DFT results

When Lu₂MoO₅ (P1̄) is calculated with r2SCAN, the maximum on-site magnetic moment is 0.27 Bohr magnetons, the magnetisation μ0M is 0.02 T and the lowest energy among non-FM spin configurations, referenced to FM is -2 meV per magnetic atom.